First-principles data

ZrCd in P4/nmm, (110) face, 6.5 Å slab; v2-sregTM; work function φ 3.78 eV
MgYPdAu, (110)-oriented film, t ≈ 12 Å, outermost Au atoms replaced with Ag; r2SCAN; work function φ 3.40 eV
Hf₂RuSi₂ in P4/mbm, (100) face, 12.5 Å slab; PBEsol; work function φ 4.19 eV
Ni2AuSn in I4/mmm, (101) surface, 4.4 Å film; PBEsol; work function φ 4.68 eV
MnFe₇ in Cmmm, (100) face, 4.2 Å slab; PBEsol (remark: doubtful); work function φ 3.97 eV
BaPdNiGa in R3m, (11-20) face, 6.4 Å slab; r2SCAN; work function φ 3.04 eV
Sc5HfN6 in C2/m, (010) surface, 4.7 Å film; HSE06; work function φ 2.53 eV
NbNi2Sn, (110) film, about 11 Å thick, with Al for the outermost Sn; PBEsol; work function φ 4.49 eV
MoPt in P4/mmm, (101) face, 4.5 Å slab; r2SCAN; work function φ 5.06 eV
Ga₂SnBi₂ in I4/mmm, (101) face, 11.2 Å slab; HISS; work function φ 4.27 eV
WCr₂ in P6₃/mmc, (10-10) face, 4.1 Å slab; PBEsol; work function φ 4.66 eV
Sc₄InGaN₂ in P-6m2, (11-20) face, 6.4 Å slab; PBEsol; work function φ 3.02 eV
HfAgCuIn in F-43m, (110) face, 9.2 Å slab; HSE06; work function φ 4.59 eV
YTi₂Ir₂, (100)-oriented film, approximately 8 Å thick, indexed in the ordered unit cell, with Co on the outermost Ir sites; HSE06; work function φ 3.12 eV
Sc5SeS5 in P-1, (010) surface, 16.4 Å film; PBEsol; work function φ 3.56 eV
Ta₂WAl in P4/mmm, (110) face, 7.0 Å slab; r2SCAN+SOC; work function φ 4.90 eV
ScRhCuAl in F-43m, (110) surface, 8.7 Å film; HISS; work function φ 3.98 eV
Rh3In4 in R-3m, (10-11) surface, 11.5 Å film; optB88-vdW; work function φ 4.41 eV
CoNi2Al4 in C2/m, (100) surface, 4.4 Å film; r2SCAN (remark: doubtful: the k-mesh, or the interpolation on it, may be too coarse); work function φ 4.26 eV
CaY₂O₂ in I4/mmm, (101) face, 11.3 Å slab; HSE06; work function φ 2.48 eV
Be₄B in P4/nmm, (100) face, 6.7 Å slab; rev-vdW-DF2; work function φ 4.85 eV
TaNiB in Cmcm, (001) face, 4.6 Å slab; SG4; work function φ 4.45 eV
TiRh₂ in Cmmm, (100) face, 7.6 Å slab; r2SCAN+SOC; work function φ 4.48 eV
Mg2Ag2In in P4/mbm, (100) surface, 11.3 Å film; r2SCAN; work function φ 3.74 eV